First-principles data

Q: What does DFT-HSE06 give for Rb3TaTe4 in I-43m, cubic (+3.6% biaxial strain in the (001) plane, other dimensions held)?
A: The calculated band gap is 2.11 eV.